Task: estimate the WC result for the (11-20) surface of CaCd2As2 [P-3m1] (8.7 Å film).
Answer: electron affinity (EA) 3.61 eV